## AlInO3 (No. 161), -0.8% biaxial strain in the (0001) plane
PET-OMAD-S (machine-learned potential) results
volume: 10.1 Å^3/atom

## Ba2OI2 (No. 72)
PBE results
enthalpy of formation: -2.28 eV per atom

## CsAuC2N2 (No. 148)
SevenNet-0 (machine-learned potential) results
remark: without LO-TO splitting
highest phonon wavenumber at q = 0 (without LO–TO splitting): 2158 cm^-1

## Zr2Ag (No. 139)
r2SCAN results
enthalpy of formation: -0.11 eV per atom

## ordered Si0.5Ge0.5O2 (No. 65)
PBEsol0 results
calculated direct band gap: 5.816 eV

## MnFe2Ge (R-3m)
r2SCAN results
density of states within about 0.4 eV of the Fermi energy: 0.854 states/eV per atom
degree of spin polarisation around E_F: -27.12 %
largest atomic spin magnetic moment: 3.265 μB

## Sb2Se3 (No. 62), +2% biaxial strain in the (100) plane, other dimensions held
PET-OMAD-S+D3(BJ) (machine-learned potential) results
elastic strain energy: 6.491 meV/atom
mean in-plane stress σ_∥ (positive = tensile): 1.988 GPa

## ordered Sc0.5In0.5N (No. 12), +2.4% uniaxial strain along [001]
PET-MAD-S 1.6 (machine-learned potential) results
elastic strain energy: 5.883 meV/atom
uniaxial normal stress (compression negative): 6.476 GPa

## hexagonal-diamond Ge (No. 194)
MACE-MPA-0 (machine-learned potential) results
lowest zone-centre optic mode frequency (negative when imaginary): 75.73 cm^-1

## ordered Hf0.5Ti0.5NbC2 (No. 160)
PET-OMat-S (machine-learned potential) results
enthalpy of formation: -0.74 eV per atom

## Mn2AsPS6, sheet
LDA results
remark: doubtful
workfunction: 5.39 eV

## ordered Ba0.5Sr0.5HfO3 (No. 123), +1.6% biaxial strain in the (110) plane
PBE0@PBE results
calculated band gap: 5.97 eV

## CaCu5-type YCu5
WC results
density of states within about 0.2 eV of the Fermi energy: 0.553 states/eV per atom

## TiCrAlC (No. 156), at 6 GPa
PBEsol results
cell length a: 2.888 Å
c lattice constant: 25.94 Å
density: 4.922 g/cm3
average nearest-neighbor distance: 2.155 Å
shortest Al nearest-neighbour distance: 2.621 Å
largest Al–ligand distance in the first coordination shell: 2.888 Å

## LaIn2N3 (No. 164)
r2SCAN results
volume: 14.5 Å^3/atom

## WNbO4 (No. 65)
PBEsol results
remark: doubtful: it includes the strain energy of another functional's geometry
enthalpy of formation: -2.26 eV per atom

## half-Heusler NiMnSb (F-43m)
r²SCAN+rVV10 results
magnetic moment: 1.35 Bohr magnetons per atom
expt.: saturation moment per atom = 1.31 μB (cubic, low temperature)

## Ru5Rh (No. 12), +0.8% biaxial strain in the (001) plane
PET-OMat-S (machine-learned potential) results
elastic strain energy: 3.557 meV/atom
mean in-plane stress σ_∥ (positive = tensile): 5.033 GPa

## Cd7Ge (No. 123)
PET-OMat-S (machine-learned potential) results
remark: without LO-TO splitting
highest phonon wavenumber at q = 0 (without LO–TO splitting): 114 cm^-1

## MgO (No. 216)
r2SCAN results
G_VRH: 50.20 GPa
E_VRH: 132.8 GPa
elastic stiffness coefficient c11: 154.4 GPa
elastic stiffness coefficient c12: 110.5 GPa
elastic stiffness coefficient c44: 86.43 GPa
expt.: MgO (Fm-3m): shear modulus = 130 GPa; MgO (phase not stated): Young's modulus = 310 GPa (single crystal, 298 K, whisker, along whisker axis)

## HfGeSi2N4O2 (No. 1)
MACE-MPA-0 (machine-learned potential) results
enthalpy of formation: -1.51 eV per atom

## TiSi (No. 65), +2% uniaxial strain along [010], other dimensions held
PBEsol results
lowest zone-centre optic mode frequency (negative when imaginary): 128.2 cm^-1

## ordered In0.5Ga0.5As (No. 156), +1.5% biaxial strain in the (11-20) plane
HSE06 results
calculated direct band gap: 0.182 eV
expt.: unstrained In0.5Ga0.5As (alloy, F-43m): band gap = 0.81 eV

## CsTiICl2 (No. 123), -2.25% uniaxial strain along [100]
r2SCAN results
magnetic moment: 0.40 Bohr magnetons per atom

## CuPtS2 (No. 164)
PBEsol results
density of states within about 0.2 eV of the Fermi energy: 0.488 states/eV per atom
⟨v_F⟩: 5.324 10⁵ m/s

## LuSF (No. 166)
WC results
enthalpy of formation: -3.03 eV per atom

## AlBNSb (No. 187)
PBE+D3 results
remark: doubtful
density of states within about 0.2 eV of the Fermi energy: 0.024 states/eV per atom

## Sb2AlP2As (No. 156)
PBE results
density of states within about 0.2 eV of the Fermi energy: 0.085 states/eV per atom

## Cd2ZnTe3 (No. 44), -3% biaxial strain in the (010) plane, other dimensions held
PET-MAD-S 1.6 (machine-learned potential) results
lowest zone-centre optic mode frequency (negative when imaginary): 33.40 cm^-1

## ordered TiSi0.5Ge0.5O4 (No. 71), +1% biaxial strain in the (001) plane
HSE06 results
calculated direct band gap: 2.771 eV

## ordered GaP0.75As0.25 (No. 121)
r2SCAN results
electron effective mass m*: 0.36 m0

## ordered Ba0.5Ca0.5ZrO3 (No. 123), on the lattice of SrCaZr2O6
HSE06@PBE results
calculated direct band gap: 5.492 eV